1. AuPt3Sb8 [R-3]: r2SCAN volume 23.5 Å³ per atom
2. AuPdCs2O4 [Amm2], neutral Cs self-interstitial (Cs(i)), cell size N_atoms = 32: HSE12s density of states within about 0.4 eV of the Fermi level 0.365 states/eV per atom
3. (0 0 1)-oriented SnGe3 surface [Cmcm], film thickness: 4.2 Å, termination: H: HISS (remark: doubtful: this k-mesh is coarse for a metal) electron affinity 2.86 eV
4. Co2MgB2 [I4/mmm]: PBEsol (remark: without LO-TO splitting) highest zone-center phonon frequency 578 cm⁻¹